First-principles data

According to GGA-PBE, a film, in (110) orientation, of boron antimonide (BSb) (approximately 8 Å thick, with P on the outermost Sb sites) has a ⟨dNN⟩ of 2.048 Å, a geometric thickness (center to center of the outermost atoms) of 4.920 Å and a shortest interatomic distance between a substituted site and the remainder of the film of 1.957 Å.